Calculated properties

Crystal & Symmetry & System & Method & Remark & Highest optical phonon frequency at Γ [cm^-1] \\
\hline
Au2BaSeSiTe3 & #1 & [100] axis strained by +1.6%, remaining dimensions unchanged & DFT-r2SCAN & without LO-TO splitting & 380 \\
antifluorite Rb2O & Fm-3m & - & DFT-r2SCAN & without LO-TO splitting & 179 \\